DFT results

Compound	Symmetry	Theory	Remark	Result
trigonal RuNi3Cu2	P3m1	BEEF-vdW	doubtful: it includes the strain energy of another functional's geometry	E_form 0.13 eV per atom
monoclinic K2PbGe2Se4	C2/m	hybrid DFT (HSE06)	-	theoretical density 4.807 g/cm³; average nearest-neighbour interatomic distance 2.755 Å; unit-cell parameter a 17.18 Å; cell length b 3.992 Å; cell parameter along the c axis 8.516 Å; angle β between the conventional lattice vectors a and c 118.0 °